* Cu3SiO4 (I-42m): r²SCAN+U volume 11.1 Å3/atom